According to HSE06-D3(BJ)//r2SCAN+rVV10 with a CCSD(T) cluster correction, the reaction O-SiH2(NMe2)* + NH3 → O-SiH2(NH2)* + HNMe2 (co-reactant's ligand exchange; following O-H* + SiH2(NMe2)2 → O-SiH2(NMe2)* + HNMe2; the grafted Si is bonded to one O of the surface) on α-cristobalite SiO$_{2}$(101) slab with 4.9 single Si–OH groups per square nanometer of surface (1.63 nm² cell) (remark: r2SCAN+rVV10 missed its lab check on barriers; a higher saddle may lie on the way) has an E$_{a}$ (from the adsorbed state) of 0.81 eV, a relative energy of the TS (separated reactants = 0) of 0.24 eV, a reverse barrier from the adsorbed products of 0.51 eV and an overall barrier for reaction and desorption, taken as the largest uphill energy difference from any earlier to any later state of 0.81 eV.